First-principles data

According to rev-vdW-DF2, breakdown of C2H5 already adsorbed on tungsten (110) into CH3* and CH2* (remark: not checked against measurements) has a reaction energy (each species adsorbed separately) of -0.60 eV.
At the r²SCAN level, TiN in Fm-3m shows a bulk modulus (uniform strain with no internal relaxation) of 293 GPa.
According to PBEsol on rescaled r2SCAN geometries, the Mg-H pair (Mg on Cu's site and interstitial H) in Cu in Fm-3m (supercell of 108 sites, pair distance 2.02 Å, 4 shared host neighbours, H with 5 neighbouring Cu) (remark: not checked against measurements) has a binding energy (positive if they attract) of -0.019 eV.
At the r2SCAN with spin–orbit coupling + Boltzmann transport with a constant mean free path level, Al3NiY3Ge2 in P-62m (r2SCAN-optimized geometry) (remark: the same calculation in r2SCAN missed its lab check; a component's sign depends on the scattering that is assumed) shows an ordinary weak-field Hall coefficient at 295 K (negative if electron-like) (field along a) of -0.550 ×10⁻¹⁰ m³/C, an ordinary weak-field Hall coefficient at 295 K (negative if electron-like) (field along c) of -0.797 ×10⁻¹⁰ m³/C and an ordinary weak-field Hall coefficient at 295 K (negative if electron-like) (averaged over directions) of -0.632 ×10⁻¹⁰ m³/C.
At the HSE06 on r2SCAN geometries level, an O atom (bonded to 2 In and 1 Ga; to 2 In and 2 Ga without the defect; 3.50 Å from the defect) at interstitial H (charge +1; as a hydroxyl; nearest metals Zn at 2.3 Å, Zn at 2.4 Å, Zn at 2.5 Å, In at 2.5 Å and In at 2.7 Å) in amorphous InGaZnO4 (remark: such values missed their lab check; a learned potential made the glass) shows a quadrupole coupling C_Q of ¹⁷O of 3.60 MHz.
At the HSE level, a Va_Ge center in α-quartz GeO2 in P3_121 (charge -3, spin 1/2, about C1 symmetry, nucleus: O with 2 Ge at 1.74 to 1.75 Å, 2.95 Å from the atom with the most spin) (remark: this charge is never the stable one) shows a principal ¹⁷O hyperfine value (smallest in size) of -5.11 MHz, a principal ¹⁷O hyperfine value (middle in size) of -5.13 MHz, a principal ¹⁷O hyperfine value (largest in size) of -11.3 MHz and a core-polarization part of the isotropic ¹⁷O hyperfine coupling of 1.33 MHz.
According to HSE06 ΔSCF on r2SCAN+rVV10 geometries, an N atom (in AlCl2H5HfN3; bonded to H, Al and Hf; donating an H bond to N) of the adsorbed product of the step Hf-N-H* + AlCl3 → Hf-N-AlCl2* + HCl (earlier: HfCl4 binds at N-H and loses Cl as HCl, then NH3 replaces the grafted group's Cl with NH2, releasing HCl (three times)) on β-Si3N4(0001) (6.0 NH2/nm², 6.0 NH/nm²) (surface concentration Γ = 0.67 nm⁻²) (remark: not checked against measurements; the product may have lower forms) has a core-level N 1s binding-energy shift (relative to N bonded to 3 H in gaseous NH3) of -5.87 eV.
At the scalar-relativistic ωB97M-V level, the Br + Hg system (two neutral atoms in free space) (lowest electronic state found, classical scattering, repulsive part of the potential, vs. center-of-mass energy) (remark: not checked against measurements) shows a momentum-transfer cross section (at 100 eV) of 5.11 Å², a momentum-transfer cross section (at 300 eV) of 3.32 Å², a momentum-transfer cross section (at 1000 eV) of 1.90 Å² and a momentum-transfer cross section (at 3000 eV) of 1.04 Å².
At the r2SCAN+rVV10//rev-vdW-DF2 level, the decomposition of chemisorbed or physisorbed AlClI3 to surface-bound AlI3 and Cl on Al/Co-terminated CoAl(110) (remark: the same calculation in rev-vdW-DF2 missed its lab check; a lower path, on which other bonds change too, may exist; the saddle is mainly another motion than the bond's breaking; the slab's lower magnetic state isn't used) shows an activation barrier from the adsorbed reactant of 0.64 eV.
At the DD-PBE0 on r2SCAN geometries level, aluminum interstitial in amorphous GeO2 (mean of per-cell minimum-energy sites) (remark: not checked against measurements; a learned potential made the glass) shows a transition level above valence band (+3/+1) of 3.30 eV.
At the scalar-relativistic MP2 level, an isolated pair of neutral Si and V atoms (lowest electronic state found, head-on collision, by centre-of-mass energy) (remark: not checked against measurements) shows a distance of closest approach (at 1000 eV) of 0.4397 Å and a distance of closest approach (at 3000 eV) of 0.2879 Å.
According to HSE06 on r2SCAN+rVV10 geometries, a free-standing (100) slab of polar orthorhombic (Pca21) Hf0.5Zr0.5O2 with 6 cation layers (polarization along the c axis, alternating Hf/Zr layers, coverage of 2 H2O per 26 Å² on each surface) (remark: not checked against measurements; sensitive to the arrangement of H) has a vacuum level at the polarization's positive face minus that at its negative face of 0.06 eV and a change in ionisation energy from the bare film (from the bulk band edge, mean of both faces) of -1.85 eV.
According to rev-vdW-DF2, a single O-for-Al substitution 4.2 Å under the mixed Al–Ni termination of NiAl(110) (O shifts off the site during geometry optimization) (remark: this method missed its lab check on pure metals) has a substitution energy (O taken from gaseous H2O minus H2, Al returned to solid Al) of 3.42 eV.
According to unimolecular rate theory on ωB97M(2)//PBE0-D3(BJ), gaseous AlBrCl2 (10 Pa in 100 Pa of N2) (remark: the same calculation in ωB97M-V missed its lab check on main-group rates) has a log10 of an upper bound on the total one-step unimolecular decomposition rate in s⁻¹ (100 °C) of -43.3, a log10 of an upper bound on the total one-step unimolecular decomposition rate in s⁻¹ (200 °C) of -31.5, a log10 of an upper bound on the total one-step unimolecular decomposition rate in s⁻¹ (300 °C) of -23.8 and a log10 of an upper bound on the total one-step unimolecular decomposition rate in s⁻¹ (400 °C) of -18.5.
According to HSE, wurtzite AlN co-doped with Be (12.5% of cation sites) and Hf (12.5% of cation sites) (zero pressure, one Al36Be6Hf6N48 SQS) has a longitudinal sound speed along c at open circuit of 8.27 km/s.
According to ωB97M-V//ωB97X-D3(BJ), the gas-phase dissociative electron attachment e⁻ + Co(CO)(NO)(CNMe) → Co(CO)(NO)⁻ + CNMe (CNMe: methyl isocyanide) (remark: not checked against measurements; spin-contaminated) has a thermochemical threshold energy at 0 K of -0.04 eV.
According to HSE, a Ti_i center in wurtzite GaN in P6_3mc (charge +2, spin 1, about C3v symmetry, nucleus: Ga with 4 N at 1.90 to 2.03 Å and 1 Ti at 2.65 Å, 2.65 Å from the atom with the most spin, mean of 3 alike) (remark: the isotropic part lacks core polarization) has an isotropic ⁶⁹Ga hyperfine coupling a of -20.3 MHz and an axial ⁶⁹Ga hyperfine coupling b (A∥ = a + 2b) of -0.93 MHz.
At the PBE0-D3(BJ)/SMD//B3LYP-D4 level, the aqueous cleavage of the W-O bond of WO2(OH)-OWO2OH (a cluster model of WO3) by HCl (3 further explicit waters, etchant at 1 mol/L, its parts already together, a path on which the metal first binds the new group) (remark: this method missed its lab check; the change with temperature is unreliable; rough, as its top isn't a saddle; the metal has fewer neighbors than in many solids, so may react far more easily than its film; the metal may hold too few waters; ωB97M-V's barriers on metals are below measured ones; forms with a further bridge, which can be much lower, were left out) shows a log10 of the Eyring rate per bond in s⁻¹ (80 °C, 1 mol/L of preassociated etchant) of 6.3.
According to DD-r2SCAN + one-dimensional multiphonon theory with HSE06 coupling, Rh on Si's site in 4H-SiC in P63mc (on the hexagonal site of Si, net spin 2 μB at charge -1 and 3 μB at charge -2) (remark: such values missed their lab check badly, and real capture can be far faster) has a direct multiphonon capture cross-section at 300 K (electron capture at charge -1) of 5.8e-18 cm².
According to ωB97M-V/C-PCM//B3LYP-D4 with no outer waters, the reaction [TiO(H2O)5]²⁺ + C6H6O2 ⇌ [Ti(C6H5O2)(OH)(H2O)4]²⁺ + H2O in aqueous solution (ligand, in any protonation state: catecholate) (remark: not checked against measurements, and ωB97M-V/SMD's mean absolute error on binding constants is 8.1 log units) has a log10 of the equilibrium constant at 25 °C of -3.2.
At the LAK on r2SCAN geometries level, a Zn atom (bonded to 4 O; 3.10 Å from the defect) at an O vacancy holding one H (charge +1; as H on metal; the missing O was bonded to 3 In; nearest metals In at 2.0 Å, In at 2.2 Å, In at 2.2 Å, Ga at 3.0 Å and Zn at 3.1 Å) in amorphous phase of In-Ga-Zn-O with 4:2:3 cation stoichiometry (remark: such values missed their lab check; a learned potential made the glass) shows a quadrupole coupling C_Q of ⁶⁷Zn of 21.6 MHz.
According to r²SCAN, the H_i-Sn_Hf complex in baddeleyite-type HfO2 (charge +1, atom: Hf with 7 O at 2.07 to 2.20 Å and 1 H at 2.39 Å, 2.4 Å from the defect) has a Bader charge of Hf (ground state) of 2.64 e and a change in the Bader charge of Hf (from the perfect crystal) of -0.01 e.
At the r2SCAN+rVV10 level, an inhibitor layer of (dimethylamino)trimethylsilane (bound by SiMe3(NMe2) + H* → SiC3H9* + C2H7N) on methylated amorphous SiO2 as a model for SiOCH, with 2.8 Si–CH3 nm⁻² and 1.4 OH nm⁻² (1.45 nm² supercell) (remark: this method missed its lab check on layers' densities and losses; another form might fill its gaps; one patch of a glass that a learned potential made; the slab may have a lower form) shows a saturation coverage (until sites run out or further molecules gain over 0.5 eV less than the first) of 0.7 molecules per nm².
At the r2SCAN with HSE06 band edges level, an As_Ba center in rhombohedral TiBaO3 (remark: a further charge may be stable) shows a highest stable charge of 3 e and a lowest stable charge of 1 e.